Ir₇Pt intermetallic (Fmm2) (+3% uniaxial strain along [001]) was studied in PET-OMAD-S (machine-learned potential), where its energy relative to the unstrained cell equals 16.47 meV/atom and its uniaxial stress, positive in tension equals 11.42 GPa.

Within MACE-MPA-0 (machine-learned potential), As₅Ga₃In₃P (R3) (-0.5% uniaxial strain along [0001]) is found to have an energy relative to the unstrained cell of 0.217 meV/atom and a uniaxial stress, positive in tension of -0.529 GPa.

Within MACE-MPA-0 (machine-learned potential), Nb₄CoPtAl₆ intermetallic (P3̄m1) (-1.6% biaxial strain in the (0001) plane) is found to have an energy relative to the unstrained cell of 7.927 meV/atom and a mean in-plane stress, positive in tension of -5.276 GPa.

Within PET-OMat-S (machine-learned potential), Ti₄NiGaN₂ (titanium nickel gallium nitride) (P6̄m2) (-0.5% uniaxial strain along [1-100]) is found to have an energy relative to the unstrained cell of 0.251 meV/atom and a uniaxial stress, positive in tension of -1.225 GPa.

Within rVV10, C₇H₈N₄Te (P2₁) (-2% biaxial strain in the (010) plane) is found to have an energy relative to the unstrained cell of 0.300 meV/atom and a mean in-plane stress, positive in tension of -0.293 GPa.

AsGa₅InSb₅ (P3m1) (+2.4% uniaxial strain along [0001], other dimensions held) was studied in r²SCAN, where its energy relative to the unstrained cell equals 5.518 meV/atom and its uniaxial stress, positive in tension equals 2.540 GPa.

Within EAM (force field), β1-AlCu₃ (-0.5% uniaxial strain along [111]) is found to have an energy relative to the unstrained cell of 0.242 meV/atom and a uniaxial stress, positive in tension of -1.422 GPa.

AgF₂H (R3̄m) (+2% biaxial strain in the (0001) plane, other dimensions held) was studied in PET-OMat-S+D3(BJ) (machine-learned potential), where its energy relative to the unstrained cell equals 2.641 meV/atom and its mean in-plane stress, positive in tension equals 1.376 GPa.

Within SevenNet-l3i5 (machine-learned potential), MgBeMn2Te4 (Cm) (+1.5% uniaxial strain along [010]) (remark: doubtful) is found to have an energy relative to the unstrained cell of 0.771 meV/atom and a uniaxial stress, positive in tension of 0.542 GPa.

Ti₃Sn intermetallic (Pm3̄m) (-1.2% biaxial strain in the (110) plane) was studied in PET-OMat-S (machine-learned potential), where its energy relative to the unstrained cell equals 3.086 meV/atom and its mean in-plane stress, positive in tension equals -2.417 GPa.

Within PET-OMat-S (machine-learned potential), TaMnIr₂ intermetallic (Pmmm) (+0.75% biaxial strain in the (001) plane) (remark: not the ground state) is found to have an energy relative to the unstrained cell of 1.952 meV/atom and a mean in-plane stress, positive in tension of 2.801 GPa.

WIrNi4 (F-43m) (-1.5% biaxial strain in the (001) plane) was studied in MACE-MPA-0 (machine-learned potential), where its energy relative to the unstrained cell equals 9.298 meV/atom and its mean in-plane stress, positive in tension equals -8.430 GPa.